First-principles data

c-Si, complex formed by a substitutional Sn dopant and a C interstitial defect, charge -1, spin 1/2, about Cs symmetry, nucleus: Sn with 4 Si at 2.55 to 2.63 Å, part of the defect, 3.24 Å from the atom with the most spin; DD-PBE0 on HSE06 geometries (remark: probably depends on the cell's size; the isotropic part lacks core polarization); ¹¹⁹Sn isotropic hyperfine parameter: -509 MHz; anisotropic ¹¹⁹Sn hyperfine coupling constant b (A∥ = a + 2b): 17.2 MHz
Al3Ti in I4/mmm, H trapped at a vacancy of Al, most stable Al vacancy site, H with 2 Ti and 2 Al neighbors; DFT (r2SCAN); H Bader charge: -0.68 e; hydrogen atomic volume V from Bader partitioning: 7.6 Å³
*Al(CH3CH(CH2)CH3)3F + *IrF5 → *Al(CH3CH(CH2)CH3)2F + *Ir(CH3CH(CH2)CH3)F5 over IrAl(110) (Al/Ir-terminated); optB88-vdW//rev-vdW-DF2 (remark: the same calculation in rev-vdW-DF2 missed its lab check; a bond is so stretched that an adsorbate may be little more than its pieces; the path may rise further; the barrier may be far too high, as the path may not begin at the reactant's lowest pose; the path may not begin at the reactant's pose; only an estimate, as no saddle converged); activation energy E_a (reference: reactants adsorbed separately): 3.16 eV
*CH3NH → *CH3N + *H on the Al/Ni-terminated NiAl(110) facet; optB88-vdW//rev-vdW-DF2 (remark: the same calculation in rev-vdW-DF2 missed its lab check); activation barrier relative to the adsorbed reactant: 0.84 eV
substitutional Br on the Ti site 4.5 Å below the Si-terminated C49-TiSi2(021) surface, axes a < c < b, Br relaxes off the site; rev-vdW-DF2 (remark: this method missed its lab check on pure metals; the real surface would probably be partly covered by its own adatoms; metastable, as a structure with a displaced host atom lies over 1 eV lower); ΔE for host + HBr(g) → host with Br replacing one Ti + ½ H2(g) + Ti(s): 6.38 eV
hexagonal wurtzite ZnO(0001) surface hydroxylated with 5.6 bridge-bonded OH per nm², reaction O-ZnEt* → O-ZnH* + CH2=CH2 (β-hydride elimination; following O-H* + ZnEt2 → O-ZnEt* + C2H6; the grafted Zn is bonded to one O and one OH of the surface), 1.08 nm² simulation cell; r2SCAN+rVV10 (remark: the polar slab has an unscreened field); d(Zn–H) at the TS (bond formed): 1.88 angstrom; transition-state interatomic distance of the C–H bond broken in the reaction: 1.62 angstrom; transition-state interatomic distance of the Zn–C bond broken in the reaction: 2.11 angstrom; lower bound on the imaginary frequency of the transition state: 555 cm⁻¹
wurtzite GaN with B on 25% of the cation sites, stress-free, one quasi-random Ga36B12N48 cell, uniform polarization reversal through the layered hexagonal structure; DFT (PBEsol) (remark: not checked against measurements); ferroelectric switching energy barrier: 356.0 meV per formula unit; ΔE between final and initial polarization states, E_final − E_initial, with dopants kept on their original sites: -0.4 meV per formula unit
Mo(110)-(2×1) with 0.5 ML of O in threefold hollow sites, surface Mo atom (bonded to O and 10 Mo, and to O of the adsorbate; 1.1 Å below the adsorbate-free surface's top heavy atom) beside intact adsorbed tBuCOOH, coverage = 0.89/nm2; r2SCAN on r2SCAN+rVV10 geometries; ground-state Bader charge of Mo: 0.52 e; q_Bader(Mo) with the core hole (hole charge included): 0.09 e
Ge-site-doped SiGe (F-43m) with 8.7×10²⁰ In atoms per cm³ (3.7% of that sublattice), chemically ordered alloy, periodic neutral impurities, r2SCAN lattice of the undoped host, spin-orbit coupling neglected; DFT (r2SCAN) (remark: not checked against measurements; the Fermi level is uncertain); valence band maximum relative to the Fermi level: 0.327 eV; height of the conduction-band minimum (CBM) above the Fermi energy: 0.939 eV
hydroxyl-covered (0001) face of alpha-Al2O3 with 15.3 bridged OH groups/nm², band of the bend of OH bonded to two Al and Mo (mixed with the bend of OH bonded to two Al; the 4th highest in wavenumber of 4 such; one mode per cell) at the reacting site after the step O-H* + MoOCl4 → O-MoOCl3* + HCl, slab model with a cell area of 1.4 nm²; DFT (PBEsol) (remark: not checked against measurements; the product may have lower forms; less sure, as it couples to atoms that were held; rough, from few k-points); per-cell infrared absorption intensity summed over x and y in the surface plane: 190 km/mol
Ge in Fd-3m, under uniaxial compression along [111], all other stress components relaxed; DFT (PBEsol); compressive true stress σ_true at 0.8% compressive strain: 1.10 GPa; compressive true stress σ_true at 2% compressive strain: 2.79 GPa; compressive true stress σ_true at 4% compressive strain: 5.67 GPa; compressive true stress σ_true at 6% compressive strain: 8.42 GPa; compressive true stress σ_true at 8% compressive strain: 11.0 GPa; compressive true stress σ_true at 10% compressive strain: 13.6 GPa
SrF2(111) surface, reaction Sr* + 2 F* + 2 CH4(g) → Sr vacancy + Sr(CH3)2(g) + 2 HF(g) at a top Sr atom (originally bonded to 7 F), in-plane supercell area: 1.29 nm2; HSE06-D3(BJ)//r2SCAN+rVV10 (remark: r2SCAN+rVV10 missed its lab check on which materials etch); energy of the overall reaction per atom removed: 12.05 eV
wurtzite GaN, complex formed by a Ge-for-Ga substitution and a N self-interstitial, charge 0, atom: N with 1 N at 1.43 Å and 2 Ga at 1.84 Å, part of the defect; HSE06 ΔSCF on r2SCAN geometries (remark: such values missed their lab check); E_B(N 1s) − E_B(N 1s, perfect crystal): -0.56 eV
w-GaN:La with La at 16.7% of cation sites, (0001) film, ε_xx = ε_yy = -3%, single SQS cell (Ga40La8N48); DFT (LDA) (remark: the same calculation in r2SCAN+rVV10 missed its lab check); in-plane optical dielectric constant (perpendicular to c): 6.53; optical dielectric constant along the c-axis: 6.87
amorphous Si3N4 film surface with NH2 and NH site densities of 4.3 and 4.3 nm⁻², respectively, reaction [C2H2N3]* + HfCl4 → Cl* + [C2H2N3]HfCl3 at a full inhibitor layer of 1,2,4-triazole (bound by triazole + NH2* → C2H2N3* + NH3; 3.4 per nm²), less one molecule per cell,, 1.16 nm² periodic slab model; HSE06-D3(BJ)//r2SCAN+rVV10 (remark: not checked against measurements; from a constrained structure, not a true saddle; its edge-sharing tetrahedra may be unusually reactive; one patch of a glass that a learned potential made; the slab has a lower form); transition-state energy relative to the separated reactants: 0.05 eV; activation barrier from the adsorbed state: 2.12 eV
O3/α-cristobalite SiO2(101) with 4.9 Si–CH3 nm⁻², molecularly adsorbed at 0.61 per nm²; r2SCAN+rVV10 (remark: at best metastable, as a reacted form is lower in r2SCAN+rVV10); E_def(surface): 0.02 eV; energy cost of distorting the adsorbate from its free geometry to its adsorbed geometry: 0.00 eV; interaction energy between the deformed adsorbate and the deformed surface: -0.26 eV; nonlocal dispersion contribution to the adsorption energy: -0.17 eV; ΔZPVE upon adsorption: 0.03 eV; maximum harmonic frequency of the adsorbate: 1228 cm⁻¹
gas-phase dissociative electron attachment e⁻ + AlMe(SiH3) → AlMe + SiH3⁻; CCSD(T)//ωB97X-D3(BJ) (remark: not checked against measurements); thermochemical threshold at 0 K: 0.02 eV
AuCu3-type Ga3Sc; PBEsol + Boltzmann transport with electron-phonon scattering (remark: the same calculation in r2SCAN missed its lab check); ρ_ph(295 K): 11.8 uOhm cm; λ_mfp at 295 K, from ρλ/ρ_e-ph: 7.65 nm
MeOH adsorbed on bare anatase TiO2(101), molecularly adsorbed at 0.86 per nm²; r2SCAN+rVV10; E_def(surface): 0.20 eV; energy cost of distorting the adsorbate from its free geometry to its adsorbed geometry: 0.02 eV; interaction energy between the deformed adsorbate and the deformed surface: -1.40 eV; nonlocal dispersion contribution to the adsorption energy: -0.20 eV; ΔZPVE upon adsorption: 0.08 eV; maximum harmonic frequency of the adsorbate: 3669 cm⁻¹
breakup of free Mo(C6H6)(CO)⁺ into the C6H6⁺ fragment ion and its neutral partner Mo(CO); ωB97M-V//ωB97X-D3(BJ) (remark: not checked against measurements; the double hybrid and the other functionals disagree); dissociation energy D_0: 5.49 eV
elementary step Ru(CH2C(CH)CH2)(ads) → Ru(ads) + CH2C(CH)CH2(ads) on the Ru(10-15) surface; harmonic transition-state theory on optB88-vdW//rev-vdW-DF2 (remark: the same calculation in rev-vdW-DF2 missed its lab check on barriers; the barrier may be too low, as DFT didn't follow the whole path); 200 °C forward rate constant, log10(k/s⁻¹): 7.0; 300 °C forward rate constant, log10(k/s⁻¹): 8.1; 400 °C forward rate constant, log10(k/s⁻¹): 8.8; base-10 logarithm of the per-site reverse rate constant in s⁻¹ at 300 °C and unit coverages: 6.7
missing O atom with 2 H atoms added, near the boundary of amorphous Al2O3 on amorphous InGa3Zn2O8, 0.3 angstroms inside the InGa3Zn2O8 (amorphous) from interface 1; DFT (r2SCAN) (remark: one site in one model; one charge is only metastable; the glass itself may hold the carrier; the same calculation in HSE06 missed its lab check); ε(+2/0) − E_VBM, a-InGa3Zn2O8: 2.39 eV
neutral Cr atom interacting with a neutral Sr atom in vacuum, state: lowest found, ratio: interaction energy / unscreened nuclear repulsion energy; scalar-relativistic r2SCAN (remark: not checked against measurements); V(r)/[Z₁Z₂e²/(4πε₀r)] at a separation of 1.2 Å: 0.00449; V(r)/[Z₁Z₂e²/(4πε₀r)] at a separation of 1.3 Å: 0.00316; V(r)/[Z₁Z₂e²/(4πε₀r)] at a separation of 1.4 Å: 0.00223; V(r)/[Z₁Z₂e²/(4πε₀r)] at a separation of 1.5 Å: 0.00158; V(r)/[Z₁Z₂e²/(4πε₀r)] at a separation of 1.6 Å: 0.00114; V(r)/[Z₁Z₂e²/(4πε₀r)] at a separation of 1.8 Å: 0.000624
RuAl(110) (clean surface), surface Ru atom (bonded to H, 6 Al and 4 Ru, and to Ge of the adsorbate; 0.1 Å above the adsorbate-free surface's top heavy atom; one of 2 alike) beside reacted GeH4 (split into GeH2 (on Ru) and 2 × H (on Ru)), coverage = 1.00/nm2; r2SCAN ΔSCF on r2SCAN+rVV10 geometries (remark: its lab check passed, but had no case like this; other products may be lower); E_B(Ru 3d5/2) − E_B(substrate Ru 3d5/2): 0.23 eV; initial-state term of ΔE_B(Ru 3d5/2) relative to the substrate line: 0.21 eV; final-state (screening) contribution to the Ru 3d5/2 binding energy shift from the substrate line: 0.02 eV